Simulation summary

Calculations on the reaction Sn-O + HBr → Sn-Br + H-O of one molecule with one Sn-O bond in SnO$_2$ (amorphous) (at one 2.05 Å bond picked as typical, with the attacked Sn bonded to 6 O, and the leaving O to 3 Sn at angles of 102° and 130° to the bond, with the molecule beside it, before it reacts) with r²SCAN+rVV10 (remark: a learned potential made the glass; other bonds change too) yield a distance from the attacked Sn to the leaving O of 2.57 Å, a distance from the attacked Sn to the molecule's Br of 2.73 Å, a distance from the molecule's Br to the transferred H of 1.44 Å and a distance from the leaving O to the transferred H of 2.35 Å.